Computed values

crystal, symmetry, theory, cell length a [Å], c [Å], D_calc [g cm⁻³], mean nearest-neighbour distance [Å], shortest interatomic distance [Å]
Al3 As1 Sb2, "P3m1, no. 156", DFT (PBE), 4.292, 10.52, 3.953, 2.589, 2.491